- Ag3POSe3 (Cm): MACE-MPA-0 (machine-learned potential) volume 24 Å³ per atom